vanadium cobalt arsenide (VCoAs) [Pnma] / r²SCAN / E_f -0.4 eV/atom
Si2O3Cl2 [C2] / optB86b-vdW / E_f -2.3 eV/atom
holmium nickel carbide (HoNiC) [P42/mmc] / r²SCAN / E_f -0.5 eV/atom
strontium zirconium antimonide (SrZrSb) [I4/mmm] / GGA-PBE / E_f -0.7 eV/atom
lanthanum rhodium germanide (LaRhGe) [P21/c] / r²SCAN / E_f -1.0 eV/atom
V3B4 [Immm] / r²SCAN / E_f -0.9 eV/atom; vs measured: formation enthalpy -486.6 kJ/mol (298 K)
vacancy-ordered double perovskite rubidium hexaiodoplatinate / r2SCAN+rVV10 / E_f -0.9 eV/atom
indium molybdenum sulfide (InMo6S8) [R-3] / r²SCAN / E_f -0.8 eV/atom
cesium platinum germanide (Cs2Pt2Ge) [Immm] / GGA-PBE / E_f -0.2 eV/atom
TiTeSe [P3m1] / r2SCAN+D4 / E_f -1.1 eV/atom
Ca3S2F2 [R-3m] / r²SCAN / E_f -3.2 eV/atom
Li3Ba4SiP2 [R3m] / r²SCAN / E_f -0.8 eV/atom
Ba4Al3Si3H4 [R3m] / r2SCAN+rVV10 / E_f -0.5 eV/atom
Sr3Ca3IrPt2 [P-62m] / r²SCAN / E_f -0.6 eV/atom
Li2Nb2Rh3 intermetallic [I4/mmm] / r2SCAN+rVV10 / E_f -0.3 eV/atom
PbCuI3 [R3m] / r2SCAN+rVV10 / E_f -0.5 eV/atom